Calculated properties

MnRhCoSi [F-43m] by hybrid DFT (HSE06) → calculated energy gap 0.00 eV
Ta4ZnC2P [P-6m2, no. 187], Si-on-C substitution, site fraction 1/8 by PET-OMAD-S (machine-learned potential) → substitution energy 3.06 eV
BaCuAs [P213], (001) surface, 6.6 Å film by DFT-PBEsol → electron affinity 2.20 eV
NaNiAsO4 [R-3, no. 148], H-on-O substitution (3-fold site), site fraction 1/24 by PBEsol+DMFT → largest long-lived d-shell local moment in the paramagnetic state 1.869 μ_B, highest instantaneous on-site magnetic moment of the d electrons 1.904 μ_B
(100) ordered Mg0.5Zn0.5O surface [P4/nmm, no. 129], film 6.0 angstroms in thickness by HISS (remark: doubtful: it includes the strain energy of another functional's geometry) → specific surface energy 2.02 J m-2
MgHf2In3 [Cmmm], (100) surface, 4.2 Å film by r2SCAN+SOC (remark: doubtful: it includes the strain energy of another functional's geometry) → specific surface energy 1.50 J m-2
ZrRhAs [Pnma] by hybrid DFT (HSE06) (remark: doubtful: the average over energy may be far from the value at the Fermi level itself, and can even change the other way) → density of electronic states g(E) within roughly 0.4 eV on either side of the Fermi level 0.154 states/eV per atom
Ta2O5 [Cmmm, no. 65], Te-on-Ta substitution, 12.5% Te-doped by r2SCANh (remark: doubtful) → cell spin magnetic moment 0.000 μ_B, maximum local spin moment 0.000 μ_B
Na2TiGeO5 [P4/nmm, no. 129], Sb-on-Ge substitution, site fraction 1/4 by DFT (r2SCAN) (remark: doubtful) → substitution energy 3.17 eV
(100) SrCuZnGe2 surface [P4/nmm, no. 129], film 6.4 angstroms in thickness by DFT (r2SCAN) (remark: doubtful) → density of electronic states g(E) within roughly 0.2 eV on either side of the Fermi level 0.424 states/eV per atom
(10-11) SrCu2Se2 surface [P-3m1, no. 164], film 9.5 angstroms in thickness by HISS+SOC → calculated lowest direct band-gap energy E_dir 2.290 eV
AgAlTe2 [I-42d], Ni substituting for Ag, 1 in 8 by DFT-PBEsol → calculated HOMO-LUMO gap 0.000 eV
Hg2Zn3SeTe4 [Cm, no. 8], S-on-Te substitution (site 3 of 4), site fraction 1/12 by mBEEF (remark: doubtful: it includes the strain energy of another functional's geometry) → substitution energy -0.05 eV
LaFCl2 [Cmcm] by r2SCAN+D3(BJ) → calculated energy gap 4.67 eV
GaAl2PSb2 [Cm, no. 8] by PET-OMAD-S+D3(BJ) (machine-learned potential) → lowest zone-center optical phonon frequency (negative if imaginary) 56.87 cm⁻¹
SrIrNiZn [R3m] by TM → density of electronic states g(E) within roughly 0.4 eV on either side of the Fermi level 0.675 states/eV per atom
(110) MgIrCoAl surface [F-43m, no. 216], film 4.2 angstroms in thickness by DFT-PBEsol → magnetic moment per atom 0.43 μ_B/atom
(001) CrFe2Pd8 surface [C2/m, no. 12], film 11.6 angstroms in thickness by rMS-RPBEl (remark: not the ground state; doubtful: it includes the strain energy of another functional's geometry) → specific surface energy 1.71 J m-2
D022 VAl3, Au-on-Al substitution (site 2 of 2), site fraction 1/27 by DFT (LDA) → density of electronic states g(E) within roughly 0.4 eV on either side of the Fermi level 0.389 states/eV per atom
monoclinic BaCO3, B-on-C substitution, site fraction 1/8 by DFT (r2SCAN) → calculated widest gap in the density of states around EF 4.658 eV, calculated HOMO-LUMO gap 0.389 eV
Mo2RhPt [P4/mmm, no. 123], neutral interstitial B, 32-atom cell, chemical potentials of the pure elements by rev-vdW-DF2 (remark: doubtful: it includes the strain energy of another functional's geometry) → defect formation enthalpy ΔHf 0.78 eV
CrAl [P4/nmm], (101) surface, 10.6 Å film by hybrid DFT (HSE06) (remark: doubtful: it includes the strain energy of another functional's geometry) → specific surface energy 2.54 J m-2
(100) Pt7Ni4 surface [P-1, no. 2], film 13.6 angstroms in thickness by BEEF-vdW → magnetic moment per atom 0.48 μ_B/atom
NaNdSe2 [R-3m, no. 166] by mTASK → maximum local spin moment 2.897 μ_B
LaScNi4 [F-43m, no. 216], neutral vacancy on the Ni sublattice, 24-atom cell, chemical potentials of the pure elements by DFT (LDA) (remark: doubtful: it includes the strain energy of another functional's geometry) → defect formation enthalpy ΔHf 1.73 eV
(100) CsNaPo surface [P4/nmm, no. 129], film 8.0 angstroms in thickness by HSEsol (remark: doubtful: it includes the strain energy of another functional's geometry) → specific surface energy 0.28 J m-2
La2Rh3AuSb4 [C222], Zr substituting for La, 1 in 6 by PET-OMAD-S (machine-learned potential) → substitution energy 2.35 eV
Nb8Mo6IrRu [Fmmm] by PET-OMAD-S (machine-learned potential) → volume per atom 16.1 Å³ per atom
NiCuSn6 [R-3, no. 148], Pd-on-Ni substitution, site fraction 1/4 by DFT (r2SCAN) → lattice parameter along the a axis 6.280 Å, c 16.33 Å, average nearest-neighbor distance at the 6-coordinate dopant site 2.670 Å, change in average atomic volume 1.116 %
cubic RbNiF3 [Pm-3m], neutral Rb interstitial, 30-atom cell by SOGGA11 (remark: doubtful) → cell spin magnetic moment 0.001 μ_B, maximum local spin moment 1.453 μ_B
Rb2TaF2Br4 [C2/m] by DFT (r2SCAN) → density of electronic states g(E) within roughly 0.2 eV on either side of the Fermi level 0.487 states/eV per atom
A15 Nb3Pt, Rh-on-Pt substitution, site fraction 1/8 by DFT (r2SCAN) → lattice parameter along the a axis 5.168 Å, average nearest-neighbor distance at the 12-coordinate dopant site 2.877 Å, change in average atomic volume -0.173 %